amorphous SiO2 surface with an OH density of 4.1 nm⁻², bis(ethylcyclopentadienyl)ruthenium adsorbed on a full inhibitor layer of butanoic acid (bound by nPrCOOH + OH* → C4H7O2* + H2O; 3.4 per nm²), 1.45 nm² cell by transition-state theory on rev-vdW-DF2//r2SCAN+rVV10 (remark: not checked against measurements; one patch of a glass that a learned potential made; the slab has a lower form; with estimated vibrations) -> Arrhenius parameter Ea of molecular desorption at 250 °C 0.69 eV, log10[k_des,mol (s⁻¹)] at 150 °C 10.0, log10[k_des,mol (s⁻¹)] at 250 °C 11.6, log10[k_des,mol (s⁻¹)] at 350 °C 12.6
amorphous Si3N4 with 4.3 NH2 and 4.3 NH per 100 Å² of surface, WF6 adsorbed, 1.16 nm² cell by transition-state theory on ωB97M-V//r2SCAN+rVV10 (remark: not checked against measurements; one patch of a glass that a learned potential made; the adsorbed molecule has a nearly broken bond; the slab has a lower form) -> Arrhenius parameter Ea of molecular desorption at 250 °C 1.20 eV, log10[k_des,mol (s⁻¹)] at 150 °C 4.7, log10[k_des,mol (s⁻¹)] at 250 °C 7.4, log10[k_des,mol (s⁻¹)] at 350 °C 9.3, log10[k_des,mol (s⁻¹)] at 450 °C 10.6
bare Cu(111), tetrakis(dimethylamido)hafnium adsorbed on a full inhibitor layer of CF3COOH (bound by CF3COOH → C2O2F3* + ½ H2; 6.1 per nm²), 1.48 nm² cell by transition-state theory on optB88-vdW//r2SCAN+rVV10 (remark: not checked against measurements; the adsorbed precursor is ionized, so this holds only at about one per cell; with estimated vibrations) -> Arrhenius parameter Ea of molecular desorption at 250 °C 1.22 eV, log10[k_des,mol (s⁻¹)] at 150 °C 4.6, log10[k_des,mol (s⁻¹)] at 250 °C 7.4, log10[k_des,mol (s⁻¹)] at 350 °C 9.2
amorphous TiO2 surface with an OH density of 4.1 nm⁻², tricarbonyl(trimethylenemethane)ruthenium adsorbed on a full inhibitor layer of trimethoxy(propyl)silane (bound by Si(nPr)(OMe)3 + H* → SiC5H13O2* + CH4O; 2.0 per nm²), 1.46 nm² cell by transition-state theory on r2SCAN+rVV10 (remark: not checked against measurements; one patch of a glass that a learned potential made; with estimated vibrations) -> Arrhenius parameter Ea of molecular desorption at 250 °C 0.55 eV, log10 of the prefactor of molecular desorption in s⁻¹ at 250 °C 17.6, log10[k_des,mol (s⁻¹)] at 150 °C 11.0, log10[k_des,mol (s⁻¹)] at 250 °C 12.3
amorphous HfO2 surface with an OH density of 6.7 nm⁻², tetrakis(dimethylamido)hafnium adsorbed on a full inhibitor layer of hexamethyldisilazane (bound by SiMe3(NHSiMe3) + H* → SiC3H9* + SiC3H11N; 2.5 per nm²), 1.19 nm² cell by transition-state theory on ωB97M-V//r2SCAN+rVV10 (remark: not checked against measurements; one patch of a glass that a learned potential made; with estimated vibrations) -> Arrhenius parameter Ea of molecular desorption at 250 °C 0.80 eV, log10[k_des,mol (s⁻¹)] at 150 °C 9.5, log10[k_des,mol (s⁻¹)] at 250 °C 11.3, log10[k_des,mol (s⁻¹)] at 350 °C 12.6
p(2×2) asymmetric-dimer structure of clean Si0.5Ge0.5(100), GeCl4 adsorbed, 1.22 nm² cell by transition-state theory on rev-vdW-DF2//r2SCAN+rVV10 (remark: not checked against measurements; one random arrangement of the alloy) -> Arrhenius parameter Ea of molecular desorption at 250 °C 0.34 eV, log10[k_des,mol (s⁻¹)] at 150 °C 11.7, log10[k_des,mol (s⁻¹)] at 250 °C 12.5, log10[k_des,mol (s⁻¹)] at 350 °C 13.0
bare Ru(0001) slab, 1,3-dimethylimidazol-2-ylidene adsorbed, 1.01 nm² cell by transition-state theory on optB88-vdW//r2SCAN+rVV10 (remark: not checked against measurements) -> Arrhenius parameter Ea of molecular desorption at 250 °C 2.56 eV, log10[k_des,mol (s⁻¹)] at 150 °C -11.0, log10[k_des,mol (s⁻¹)] at 250 °C -5.1, log10[k_des,mol (s⁻¹)] at 350 °C -1.1, log10[k_des,mol (s⁻¹)] at 450 °C 1.7
amorphous Al2O3 surface with an OH density of 7.2 nm⁻², Mo(C6H6)2 adsorbed on a full inhibitor layer of bis(dimethylamino)dimethylsilane (bound by SiMe2(NMe2)2 + H* → SiC4H12N* + C2H7N; 1.8 per nm²), less one molecule per cell,, 1.11 nm² cell by transition-state theory on optB88-vdW//r2SCAN+rVV10 (remark: not checked against measurements; a structure isn't fully relaxed; one patch of a glass that a learned potential made; the slab has a lower form; with estimated vibrations) -> Arrhenius parameter Ea of molecular desorption at 250 °C 1.12 eV, log10[k_des,mol (s⁻¹)] at 150 °C 3.1, log10[k_des,mol (s⁻¹)] at 250 °C 5.7, log10[k_des,mol (s⁻¹)] at 350 °C 7.4
bare W(110) slab, HfCl4 adsorbed on a full inhibitor layer of hexanethiol (bound by HexSH → C6H13S* + ½ H2; 6.1 per nm²), less one molecule per cell,, 1.48 nm² cell by transition-state theory on optB88-vdW//r2SCAN+rVV10 (remark: not checked against measurements; the reference layer relaxed to a lower form; with estimated vibrations) -> Arrhenius parameter Ea of molecular desorption at 250 °C 0.54 eV, log10[k_des,mol (s⁻¹)] at 150 °C 10.1, log10[k_des,mol (s⁻¹)] at 250 °C 11.3, log10[k_des,mol (s⁻¹)] at 350 °C 12.1
bare Mo(110) slab, bis(ethylcyclopentadienyl)ruthenium adsorbed on a full inhibitor layer of bis(dimethylamino)dimethylsilane (bound by SiMe2(NMe2)2 → SiC6H17N2* + ½ H2; 2.0 per nm²), less one molecule per cell,, 1.54 nm² cell by transition-state theory on rev-vdW-DF2//r2SCAN+rVV10 (remark: not checked against measurements; with estimated vibrations) -> Arrhenius parameter Ea of molecular desorption at 250 °C 2.10 eV, log10[k_des,mol (s⁻¹)] at 150 °C -6.6, log10[k_des,mol (s⁻¹)] at 250 °C -1.8, log10[k_des,mol (s⁻¹)] at 350 °C 1.4
TiN(111) capped by 1 ML O in the next-layer N positions, with one in three O bearing H, bis(cyclopentadienyl)dimethylhafnium adsorbed, 0.93 nm² cell by transition-state theory on optB88-vdW//r2SCAN+rVV10 (remark: not checked against measurements) -> Arrhenius parameter Ea of molecular desorption at 250 °C 0.97 eV, log10[k_des,mol (s⁻¹)] at 150 °C 6.6, log10[k_des,mol (s⁻¹)] at 250 °C 8.8, log10[k_des,mol (s⁻¹)] at 350 °C 10.3, log10[k_des,mol (s⁻¹)] at 450 °C 11.3